Computed values

Calculations on interstitial O in amorphous In-Ga-Zn oxide (In:Ga:Zn = 2:1:2) (at a site where it rests at charge 0 as a peroxide ion, with O bonded to Ga at 1.98 Å, In at 2.24 Å, and O bonded to Zn at 1.95 Å, Zn at 1.99 Å) with HSE06 hybrid DFT (remark: a learned potential made the glass; not checked against measurements, and a related check on crystals missed; a single hole may be bound too weakly; one site in one model; a lower form of another sort isn't counted) yield a U_eff of -1.27 eV.